Calculated properties

Q: What does optB88-vdW//rev-vdW-DF2 give for the reaction ZrCpCl3* + H* → ZrCpCl2* + HCl* on Si-terminated ZrSi2(021) (axes c < a < b) (remark: the same calculation in rev-vdW-DF2 missed its lab check; the barrier may be too low, as DFT didn't follow the whole path)?
A: The transition-state energy relative to the separately adsorbed reactants is 1.92 eV.

Task: estimate the optB88-vdW//rev-vdW-DF2 result for the reaction Ni(CH2CHCH2)(Cp)* + H* → Ni(CH2CHCH2)* + CpH* on Si-terminated NiSi2(111) precovered with 5.2 H per nm² (1.15 nm² cell) (remark: the same calculation in rev-vdW-DF2 missed its lab check on clean surfaces' barriers; the barrier may be too high, as the path starts above the reactants' lowest state; the barrier may be too low, as DFT didn't follow the whole path; a lower path may have been missed; DFT didn't follow the whole path).
Answer: transition-state energy relative to the separately adsorbed reactants 1.17 eV

Q: What does RPBE//rev-vdW-DF2 give for the reaction of adsorbed cyclo[CH(O)CHCHCH₂CHCH] with adsorbed O to adsorbed cyclo[CH(O)CHCHCHCHCH] and OH on Ir(100)?
A: The transition-state energy relative to the separately adsorbed reactants is 1.07 eV.

Task: estimate the rev-vdW-DF2 result for the reaction NH3* + Cl* → NH2* + HCl* on Al/Cu-terminated θ-CuAl2(101) (remark: this method missed its lab check).
Answer: transition-state energy relative to the separately adsorbed reactants 1.42 eV

Task: estimate the rev-vdW-DF2 result for the reaction Ru(cod)(CO)3* + O* → Ru(cyclo[CCH2CH2CHCHCH2CH2CH])(CO)3* + OH* on Ru(0001) precovered with 7.5 O per nm² (1.59 nm² cell, cod: 1,5-cyclooctadiene) (remark: this method missed its lab check on clean surfaces' barriers; a ligand is bound by another atom than usual).
Answer: transition-state energy relative to the separately adsorbed reactants 1.79 eV

Task: estimate the RPBE//rev-vdW-DF2 result for the elementary step Al(CH₃)₃Br(ads) + ZrBr₃(ads) → Al(CH₃)₂Br(ads) + Zr(CH₃)Br₃(ads) on Al-terminated D0_23 ZrAl₃(110) (remark: the saddle is only one stage's, and another may be higher; DFT didn't follow the whole path).
Answer: transition-state energy relative to the separately adsorbed reactants 0.45 eV

Task: estimate the RPBE//rev-vdW-DF2 result for the reaction Ti(CH3)2Cp2* + H* → Ti(CH3)2(Cp)* + CpH* on Si-terminated TiSi(210) (axes b < c < a) (remark: the path may rise further; only an estimate, as no saddle converged).
Answer: transition-state energy relative to the separately adsorbed reactants 1.43 eV

Task: estimate the RPBE//rev-vdW-DF2 result for the reaction Cu(hfac)(cod)* + O* → Cu(cod)* + CF3C(O)2CHC(CF3)O* on Cu(111) (cod: 1,5-cyclooctadiene, hfac: hexafluoroacetylacetonate) (remark: the saddle is only one stage's, and another may be higher; a lower minimum lies just before the saddle; DFT didn't follow the whole path).
Answer: transition-state energy relative to the separately adsorbed reactants 0.67 eV

Task: estimate the rev-vdW-DF2 result for Ni(tmeda)Cl₂* + Al(CH₃)₃* -> Ni(tmeda)Cl* + Al(CH₃)₃Cl* on the Al-terminated (101̄1) surface of Ni₂Al₃ (tmeda: tetramethylethylenediamine) (remark: this method missed its lab check; only an estimate, as no saddle converged).
Answer: transition-state energy relative to the separately adsorbed reactants 0.87 eV

Task: estimate the r²SCAN+rVV10//rev-vdW-DF2 result for the SiN(CH₃)₂* + H* → HN(CH₃)₂* + Si* step on the Co/Si-terminated (110) facet of CoSi₂ (remark: the same calculation in rev-vdW-DF2 missed its lab check; the saddle is only one stage's, and another may be higher; DFT didn't follow the whole path).
Answer: transition-state energy relative to the separately adsorbed reactants 1.54 eV

Task: estimate the r²SCAN+rVV10//rev-vdW-DF2 result for the reaction Cu(Cp)* + H* → Cu* + CpH* on Al/Cu-terminated η2-CuAl(001) (axes b < c < a) (remark: the same calculation in rev-vdW-DF2 missed its lab check; the saddle is only one stage's, and another may be higher; DFT didn't follow the whole path).
Answer: transition-state energy relative to the separately adsorbed reactants 1.34 eV

Q: What does r²SCAN+rVV10//rev-vdW-DF2 give for the reaction Ti(N(CH3)2)2Cl2* + SiI3* → Ti(N(CH3)2)2Cl* + SiClI3* on Si-terminated C49-TiSi2(021) (axes a < c < b) (remark: the same calculation in rev-vdW-DF2 missed its lab check; the surface itself rearranges; an adsorbate has partly split; further bonds break past the saddle; the top lies below the separated reactants or products)?
A: The transition-state energy relative to the separately adsorbed reactants is 0.96 eV.

Q: What does optB88-vdW//rev-vdW-DF2 give for the reaction TiF4* + Al* → TiF3* + AlF* on Al-terminated γ-TiAl(110) precovered with 17.5 Al per nm² (1.37 nm² cell) (remark: the same calculation in rev-vdW-DF2 missed its lab check on clean surfaces' barriers; the barrier may be too low, as DFT didn't follow the whole path)?
A: The transition-state energy relative to the separately adsorbed reactants is 0.89 eV.

Task: estimate the RPBE//rev-vdW-DF2 result for the elementary step SiCH₃(ads) + H(ads) → CH₄(ads) + Si(ads) on Pt(111).
Answer: transition-state energy relative to the separately adsorbed reactants 2.18 eV

Task: estimate the rev-vdW-DF2 result for the reaction Si3H8* + Br* → SiH3SiH2SiH2* + HBr* on Mo/Si-terminated tetragonal MoSi2(110) (remark: this method missed its lab check; an adsorbate has partly split).
Answer: transition-state energy relative to the separately adsorbed reactants 1.15 eV

Q: What does optB88-vdW//rev-vdW-DF2 give for the surface step NiCl₂* + Al* → AlCl* + NiCl* on the (111) face of nickel (remark: the same calculation in rev-vdW-DF2 missed its lab check; the saddle is only one stage's, and another may be higher; a lower minimum lies just before the saddle; DFT didn't follow the whole path; the top lies below the separated reactants or products)?
A: The transition-state energy relative to the separately adsorbed reactants is -0.14 eV.